DFT results

rev-vdW-DF2 gives Ge2SSe (Amm2) a mass per unit volume of 4.925 g/cm^3, an average nearest-neighbor distance ⟨dNN⟩ of 2.457 Å, a lattice parameter a of 3.965 Å, a lattice parameter b of 3.950 Å, a cell length c of 11.03 Å and a ⟨dNN⟩ (Ge site, 5-fold coordination) of 2.731 Å. PBE+D3(BJ) gives TaSTe (P-6m2) a mass per unit volume of 8.769 g/cm^3, an average nearest-neighbor distance ⟨dNN⟩ of 2.641 Å, a lattice parameter a of 3.375 Å, a cell length c of 13.08 Å and a ⟨dNN⟩ (Ta site, 6-fold coordination) of 2.641 Å. DFT (PBE) predicts that GdTiO2S (P4/mmm) has a mass per unit volume of 6.007 g/cm^3, an average nearest-neighbor distance ⟨dNN⟩ of 2.215 Å, a lattice parameter a of 3.922 Å, a cell length c of 4.837 Å and a ⟨dNN⟩ (Gd site, 12-fold coordination) of 3.000 Å. DFT (r2SCAN) predicts that Ti2Hf4SiGeO16 (P-4m2) has a mass per unit volume of 6.970 g/cm^3, an average nearest-neighbor distance ⟨dNN⟩ of 1.801 Å, a lattice parameter a of 6.668 Å, a cell length c of 6.250 Å and a ⟨dNN⟩ (Ti site, 4-fold coordination) of 1.794 Å. DFT (LDA) gives LiZn (R-3m) a mass per unit volume of 4.445 g/cm^3, an average nearest-neighbor distance ⟨dNN⟩ of 2.649 Å, a lattice parameter a of 2.649 Å, a cell length c of 13.34 Å and a shortest interatomic distance involving Zn of 2.649 Å. DFT (PBE) predicts that CaBPF10 (P-62m) has a mass per unit volume of 2.768 g/cm^3, an average nearest-neighbor distance ⟨dNN⟩ of 1.606 Å, a lattice parameter a of 9.893 Å, a cell length c of 5.772 Å and a ⟨dNN⟩ (Ca site, 9-fold coordination) of 2.468 Å. DFT (PBEsol) gives VGaPb2O6 (Pmm2) a mass per unit volume of 7.986 g/cm^3, an average nearest-neighbor distance ⟨dNN⟩ of 1.921 Å, a lattice parameter a of 3.654 Å, a lattice parameter b of 7.475 Å, a cell length c of 4.803 Å and a ⟨dNN⟩ (Ga site, 5-fold coordination) of 1.963 Å. DFT (PBEsol) predicts that InAl7N8 (Cm) has a mass per unit volume of 3.910 g/cm^3, an average nearest-neighbor distance ⟨dNN⟩ of 1.900 Å, a lattice parameter a of 21.10 Å, a lattice parameter b of 3.158 Å, a cell length c of 5.487 Å and a cell angle beta (conventional cell) of 105.0 degrees. In the lab, PdSe2 (distorted pyrite-type orthorhombic, Pbca) at ambient pressure shows a density of 6.77 g/cm³. DFT (PBEsol) gives palladium diselenide (Pa-3) (at 3 GPa) a mass per unit volume of 7.754 g/cm^3 and a shortest interatomic distance involving Pd of 2.544 Å. DFT (PBE) gives PtNi3Si8 (P4/mmm) a mass per unit volume of 5.802 g/cm^3, an average nearest-neighbor distance ⟨dNN⟩ of 2.379 Å, a lattice parameter a of 3.906 Å, a cell length c of 11.18 Å and a ⟨dNN⟩ (Pt site, 8-fold coordination) of 2.502 Å. r²SCAN+D3(BJ) predicts that Mo3NbS6Se2 (Pm) has a mass per unit volume of 5.368 g/cm^3, an average nearest-neighbor distance ⟨dNN⟩ of 2.431 Å, a lattice parameter a of 5.621 Å, a lattice parameter b of 3.247 Å, a cell length c of 12.39 Å and a cell angle beta (conventional cell) of 90.11 degrees. When CuAlTe2 (chalcopyrite, I-42d) is measured, the density is 5.5 g/cm³. DFT (PBE) gives copper aluminum ditelluride (R-3m) a mass per unit volume of 6.319 g/cm^3, an average nearest-neighbor distance ⟨dNN⟩ of 2.825 Å, a lattice parameter a of 4.009 Å, a cell length c of 19.59 Å and a ⟨dNN⟩ (Al site, 6-fold coordination) of 2.846 Å. DFT (r2SCAN) predicts that In2AlBP4 (Cm) has a mass per unit volume of 3.967 g/cm^3, an average nearest-neighbor distance ⟨dNN⟩ of 2.232 Å, a lattice parameter a of 14.18 Å, a lattice parameter b of 3.819 Å, a cell length c of 6.742 Å and a cell angle beta (conventional cell) of 116.2 degrees. DFT (PBEsol) predicts that Ge5SnN8 (Pm) has a mass per unit volume of 5.366 g/cm^3, an average nearest-neighbor distance ⟨dNN⟩ of 1.859 Å, a lattice parameter a of 8.129 Å, a lattice parameter b of 3.148 Å, a cell length c of 8.224 Å and a cell angle beta (conventional cell) of 119.1 degrees. PBE+D3(BJ) gives WSSe (R3m) a mass per unit volume of 8.832 g/cm^3, an average nearest-neighbor distance ⟨dNN⟩ of 2.452 Å, a lattice parameter a of 3.218 Å, a cell length c of 18.55 Å and a ⟨dNN⟩ (W site, 6-fold coordination) of 2.472 Å. DFT (PBEsol) predicts that rock-salt cerium antimonide ((001) biaxial strain, ε = +2%) has a mass per unit volume of 6.835 g/cm^3, an average nearest-neighbor distance ⟨dNN⟩ of 3.125 Å, a d_min(Ce–first shell) of 3.125 Å, a maximum first-shell bond length around cerium of 3.191 Å and a lattice strain perpendicular to the (001) planes of -0.104 %.